{"formula": "Cs7SbH2Br2", "sg": "Imm2", "xc": "r2SCAN+rVV10", "mean Bader charge (Cs) [e]": 0.73, "mean Bader charge (Sb) [e]": -1.95, "mean Bader charge (H) [e]": -0.76, "mean Bader charge (Br) [e]": -0.83}
{"formula": "Sc3Rh2Si3", "sg": "Cmcm", "xc": "DFT-r2SCAN", "mean Bader charge (Sc) [e]": 1.58, "mean Bader charge (Rh) [e]": -1.44, "mean Bader charge (Si) [e]": -0.62}
{"formula": "C15 Ir2Ho", "xc": "DFT-r2SCAN", "mean Bader charge (Ho) [e]": 1.64, "mean Bader charge (Ir) [e]": -0.82}
{"formula": "calcium mercury chloride (Ca4HgCl8)", "sg": "C2/m", "xc": "r2SCAN+rVV10", "mean Bader charge (Ca) [e]": 1.60, "mean Bader charge (Hg) [e]": 0.02, "mean Bader charge (Cl) [e]": -0.80}
{"formula": "CePd5Al2 intermetallic", "sg": "I4/mmm", "xc": "DFT-r2SCAN", "mean Bader charge (Ce) [e]": 1.52, "mean Bader charge (Pd) [e]": -1.07, "mean Bader charge (Al) [e]": 1.92}
{"formula": "C10H16CoO10", "sg": "P-1", "xc": "r2SCAN+U+rVV10", "mean Bader charge (Co) [e]": 1.48, "mean Bader charge (H) [e]": 0.35, "mean Bader charge (C) [e]": 0.54, "mean Bader charge (O) [e]": -1.25}
{"formula": "Ba3Pd2Zn4 intermetallic", "sg": "C2/m", "xc": "DFT-r2SCAN", "mean Bader charge (Ba) [e]": 1.14, "mean Bader charge (Pd) [e]": -1.04, "mean Bader charge (Zn) [e]": -0.34}
{"formula": "Ba2Zn4InSn3", "sg": "P-4m2", "xc": "DFT-r2SCAN", "mean Bader charge (Ba) [e]": 1.24, "mean Bader charge (Zn) [e]": -0.13, "mean Bader charge (In) [e]": -0.19, "mean Bader charge (Sn) [e]": -0.59}
{"formula": "yttrium iron cobalt boride (YFe2Co2B)", "sg": "Cmm2", "xc": "DFT-r2SCAN", "mean Bader charge (Y) [e]": 1.66, "mean Bader charge (Fe) [e]": -0.12, "mean Bader charge (Co) [e]": -0.35, "mean Bader charge (B) [e]": -0.72}
{"formula": "ytterbium chloride (Yb8Cl17)", "sg": "C2/c", "xc": "DFT-r2SCAN", "mean Bader charge (Yb) [e]": 1.69, "mean Bader charge (Cl) [e]": -0.79}
{"formula": "hafnium zinc oxide (Hf3ZnO)", "sg": "Cmcm", "xc": "DFT-r2SCAN", "mean Bader charge (Hf) [e]": 1.04, "mean Bader charge (Zn) [e]": -1.60, "mean Bader charge (O) [e]": -1.52}
{"formula": "RuRh5 intermetallic", "sg": "Cmmm", "xc": "DFT-r2SCAN", "mean Bader charge (Ru) [e]": 0.24, "mean Bader charge (Rh) [e]": -0.05}